DFT results

a free-standing (110) film of 4 cation layers cut from rutile (P42/mnm) GeO2, 2×1 cell, with 5 H2O taken up on each face per 36 Å² cell
functional: one-shot HSE06 on r2SCAN+rVV10 orbitals and geometries
remark: not checked against measurements; some molecules are loosely bound and turn easily; sensitive to the arrangement of H; the k-mesh can miss a band edge
EA (bulk band edge, mean of both faces): 2.75 eV

free-standing (010) slab of polar orthorhombic (Pca21) HfO₂ with 6 cation layers, bare 1×2 slab, polar axis along c
functional: r2SCAN+rVV10
remark: not checked against measurements; the k-mesh can miss a band edge
EA (bulk band edge, mean of both faces): 2.85 eV

a free-standing (100) film of 3 cation layers cut from antipolar orthorhombic (Pbca) Hf0.5Zr0.5O2, indexed on a 10.0 × 5.2 × 5.1 Å cell, Hf and Zr in alternate planes, bare
functional: one-shot HSE06 on r2SCAN+rVV10 orbitals and geometries
remark: not checked against measurements; it may have no barrier to the lower form; only metastable; the k-mesh can miss a band edge
bulk-based electron affinity of the surface with the higher vacuum level: 2.99 eV
EA (bulk band edge, lower-vacuum-level surface): 2.78 eV

a free-standing (010) film of 6 cation layers cut from polar orthorhombic (Pca21) ZrO2, polar axis c, at +3% biaxial strain, bare
functional: r2SCAN+rVV10
remark: not checked against measurements; it may have no barrier to the lower form; only metastable; the k-mesh can miss a band edge
EA (bulk band edge, mean of both faces): 3.61 eV

free-standing (100) film of 4 cation layers cut from body-centred tetragonal (P42/mnm) ZnO, indexing cell: 5.5 × 5.5 × 3.3 Å, adsorbates: none
functional: r2SCAN+rVV10
remark: not checked against measurements; the k-mesh can miss a band edge
EA (bulk band edge, mean of both faces): 4.88 eV

isolated slab of 10 cation layers cleaved from bulk rutile TiO₂ (P42/mnm) along the (100) plane, no adsorbates
functional: one-shot HSE06 on r2SCAN+rVV10 orbitals and geometries
remark: not checked against measurements; one-shot gaps come out too wide in this compound; the k-mesh can miss a band edge
E_vac − E_CBM at the surface with the higher vacuum level: 4.54 eV
electron affinity of the surface with the lower vacuum level: 4.51 eV
calculated band gap (counting any surface states): 3.96 eV

a free-standing (10-10) film of 6 cation layers cut from wurtzite (P63mc) AlN, 2×1 cell, with 2 H2O taken up on each face per 31 Å² cell
functional: r2SCAN+rVV10
remark: not checked against measurements; sensitive to the arrangement of H; the k-mesh can miss a band edge
EA (bulk band edge, mean of both faces): 2.15 eV

isolated slab of 3 cation layers cleaved from bulk rutile SnO₂ (P42/mnm) along the (110) plane, no adsorbates
functional: one-shot HSE06 on r2SCAN+rVV10 orbitals and geometries
remark: not checked against measurements; a one-shot gap may be too wide; the k-mesh can miss a band edge
EA (bulk band edge, mean of both faces): 6.19 eV

a free-standing (-201) film of 6 cation layers cut from β (C2/m) Ga2O3, indexed on a 12.2 × 3.0 × 5.8 Å cell, 2×1 cell, with 2 H2O taken up on each face per 45 Å² cell
functional: r2SCAN+rVV10
remark: not checked against measurements; sensitive to the arrangement of H; the k-mesh can miss a band edge
EA (bulk band edge, mean of both faces): 5.06 eV

free-standing (112̄0)-cut membrane of corundum-structured Al₂O₃ (R3̄c) comprising 6 cationic layers, top and bottom surfaces each with 2 O swapped for as many NH per 36 Å², Miller indices of the 4.8 × 4.8 × 13.0 Å cell
functional: r2SCAN+rVV10
remark: not checked against measurements; sensitive to the arrangement of H; the k-mesh can miss a band edge
EA (bulk band edge, mean of both faces): -0.55 eV